Formula & Functional & Remark & Result \\
\hline
gas-phase dissociation Zr(CH2SiMe3)Cl3⁻ → ZrCl3⁻ + CH2SiMe3 & ωB97M-V//ωB97X-D3(BJ) & not checked against measurements; a ground state's spin is unsure & reaction energy for dissociation at 0 K 3.07 eV \\
AlH2(ads) → AlH(ads) + H(ads) on the Mo(110) surface & r²SCAN+rVV10//rev-vdW-DF2 & this method puts whole depositions too far uphill & reaction energy E_rxn, non-interacting separate adsorbates -0.23 eV \\